Simulation summary

| Formula | Theory | Remark | Result |
|---|---|---|---|
| Sb–Te–Se glass (18 at.% Sb, 52 at.% Te and 30 at.% Se) | r2SCAN+rVV10 | a learned potential made the glass | isochoric specific heat capacity from harmonic phonons at 100 K 0.183 kJ/(kg K); isochoric specific heat capacity from harmonic phonons at 150 K 0.203 kJ/(kg K); isochoric specific heat capacity from harmonic phonons at 200 K 0.211 kJ/(kg K); isochoric specific heat capacity from harmonic phonons at 250 K 0.215 kJ/(kg K); isochoric specific heat capacity from harmonic phonons at room temperature 0.217 kJ/(kg K); isochoric specific heat capacity from harmonic phonons at 400 K 0.219 kJ/(kg K) |
| Si0.582B0.418:H glass (21 at.% H, 2.183 g/cm3) | r2SCAN+rVV10 | a learned potential made the glass | isochoric specific heat capacity from harmonic phonons at 100 K 0.283 kJ/(kg K); isochoric specific heat capacity from harmonic phonons at 150 K 0.461 kJ/(kg K); isochoric specific heat capacity from harmonic phonons at 200 K 0.621 kJ/(kg K); isochoric specific heat capacity from harmonic phonons at 250 K 0.758 kJ/(kg K); isochoric specific heat capacity from harmonic phonons at room temperature 0.870 kJ/(kg K); isochoric specific heat capacity from harmonic phonons at 400 K 1.03 kJ/(kg K) |
| amorphous Cu25Nb18.8Ni18.8Ti18.8Zr18.8 | r²SCAN | a learned potential made the glass | isochoric specific heat capacity from harmonic phonons at 500 K 0.347 kJ/(kg K); isochoric specific heat capacity from harmonic phonons at 600 K 0.349 kJ/(kg K) |
| amorphous Sb28Ge13Ga6Te53 | r2SCAN+rVV10 | a learned potential made the glass | isochoric specific heat capacity from harmonic phonons at 500 K 0.214 kJ/(kg K); isochoric specific heat capacity from harmonic phonons at 600 K 0.215 kJ/(kg K) |
| InZnGaSnOx glass (In:Zn:Ga:Sn = 40:40:10:10) | r2SCAN+rVV10 | a learned potential made the glass | isochoric specific heat capacity from harmonic phonons at 100 K 0.189 kJ/(kg K); isochoric specific heat capacity from harmonic phonons at 150 K 0.272 kJ/(kg K); isochoric specific heat capacity from harmonic phonons at 200 K 0.335 kJ/(kg K); isochoric specific heat capacity from harmonic phonons at 250 K 0.381 kJ/(kg K); isochoric specific heat capacity from harmonic phonons at room temperature 0.413 kJ/(kg K); isochoric specific heat capacity from harmonic phonons at 400 K 0.453 kJ/(kg K) |
| Al-B-Si-O-N glass (cation ratio Al:B:Si = 39:32:29, N/(N+O) = 0.49) | r2SCAN+rVV10 | a learned potential made the glass | isochoric specific heat capacity from harmonic phonons at 100 K 0.211 kJ/(kg K); isochoric specific heat capacity from harmonic phonons at 150 K 0.377 kJ/(kg K); isochoric specific heat capacity from harmonic phonons at 200 K 0.529 kJ/(kg K); isochoric specific heat capacity from harmonic phonons at 250 K 0.662 kJ/(kg K); isochoric specific heat capacity from harmonic phonons at room temperature 0.773 kJ/(kg K); isochoric specific heat capacity from harmonic phonons at 400 K 0.942 kJ/(kg K) |
| C:H glass (49 at.% H, 1.536 g/cm3) | r2SCAN+rVV10 | a learned potential made the glass | isochoric specific heat capacity from harmonic phonons at 500 K 1.87 kJ/(kg K); isochoric specific heat capacity from harmonic phonons at 600 K 2.14 kJ/(kg K) |
| YHfZrSiOx glass (Y:Hf:Zr:Si = 55:20:20:5) | r2SCAN+rVV10 | a learned potential made the glass | isochoric specific heat capacity from harmonic phonons at 100 K 0.168 kJ/(kg K); isochoric specific heat capacity from harmonic phonons at 150 K 0.255 kJ/(kg K); isochoric specific heat capacity from harmonic phonons at 200 K 0.320 kJ/(kg K); isochoric specific heat capacity from harmonic phonons at 250 K 0.367 kJ/(kg K); isochoric specific heat capacity from harmonic phonons at room temperature 0.401 kJ/(kg K); isochoric specific heat capacity from harmonic phonons at 400 K 0.443 kJ/(kg K) |
| non-crystalline La–Ti–Ca–W (44 at.% La, 26 at.% Ti, 24 at.% Ca and 6 at.% W) | r²SCAN | a learned potential made the glass; the alloy has partly unmixed | isochoric specific heat capacity from harmonic phonons at 100 K 0.211 kJ/(kg K); isochoric specific heat capacity from harmonic phonons at 150 K 0.237 kJ/(kg K); isochoric specific heat capacity from harmonic phonons at 200 K 0.248 kJ/(kg K); isochoric specific heat capacity from harmonic phonons at 250 K 0.254 kJ/(kg K); isochoric specific heat capacity from harmonic phonons at room temperature 0.257 kJ/(kg K); isochoric specific heat capacity from harmonic phonons at 400 K 0.260 kJ/(kg K) |
| amorphous Fe85P15 | r²SCAN | a learned potential made the glass | isochoric specific heat capacity from harmonic phonons at 100 K 0.246 kJ/(kg K); isochoric specific heat capacity from harmonic phonons at 150 K 0.340 kJ/(kg K); isochoric specific heat capacity from harmonic phonons at 200 K 0.390 kJ/(kg K); isochoric specific heat capacity from harmonic phonons at 250 K 0.418 kJ/(kg K); isochoric specific heat capacity from harmonic phonons at room temperature 0.435 kJ/(kg K); isochoric specific heat capacity from harmonic phonons at 400 K 0.454 kJ/(kg K) |
| Zr-doped HfO2 glass (7 cation % Zr) | r2SCAN+rVV10 | a learned potential made the glass | isochoric specific heat capacity from harmonic phonons at 500 K 0.327 kJ/(kg K); isochoric specific heat capacity from harmonic phonons at 600 K 0.338 kJ/(kg K) |
| Si-Al-Mg-B-O-N glass (cation ratio Si:Al:Mg:B = 61:15:13:11, N/(N+O) = 0.45) | r2SCAN+rVV10 | a learned potential made the glass | isochoric specific heat capacity from harmonic phonons at 100 K 0.222 kJ/(kg K); isochoric specific heat capacity from harmonic phonons at 150 K 0.384 kJ/(kg K); isochoric specific heat capacity from harmonic phonons at 200 K 0.528 kJ/(kg K); isochoric specific heat capacity from harmonic phonons at 250 K 0.650 kJ/(kg K); isochoric specific heat capacity from harmonic phonons at room temperature 0.752 kJ/(kg K); isochoric specific heat capacity from harmonic phonons at 400 K 0.905 kJ/(kg K) |
| HfLuAlOx glass (Hf:Lu:Al = 55:34:11) | r2SCAN+rVV10 | a learned potential made the glass | isochoric specific heat capacity from harmonic phonons at 100 K 0.122 kJ/(kg K); isochoric specific heat capacity from harmonic phonons at 150 K 0.178 kJ/(kg K); isochoric specific heat capacity from harmonic phonons at 200 K 0.222 kJ/(kg K); isochoric specific heat capacity from harmonic phonons at 250 K 0.255 kJ/(kg K); isochoric specific heat capacity from harmonic phonons at room temperature 0.280 kJ/(kg K); isochoric specific heat capacity from harmonic phonons at 400 K 0.311 kJ/(kg K) |
| (Hf0.58Zr0.42)O2 glass | r2SCAN+rVV10 | a learned potential made the glass | isochoric specific heat capacity from harmonic phonons at 500 K 0.385 kJ/(kg K); isochoric specific heat capacity from harmonic phonons at 600 K 0.397 kJ/(kg K) |
| an amorphous solid of 25.8% H, 43.4% N, 30.8% Si by atoms, at 2.3 g/cm³ | r2SCAN+rVV10 | a learned potential made the glass | isochoric specific heat capacity from harmonic phonons at 500 K 1.16 kJ/(kg K); isochoric specific heat capacity from harmonic phonons at 600 K 1.25 kJ/(kg K) |
| Si-B-Al-O-N glass (cation ratio Si:B:Al = 78:13:9, N/(N+O) = 0.1) | r2SCAN+rVV10 | a learned potential made the glass | isochoric specific heat capacity from harmonic phonons at 500 K 0.997 kJ/(kg K); isochoric specific heat capacity from harmonic phonons at 600 K 1.07 kJ/(kg K) |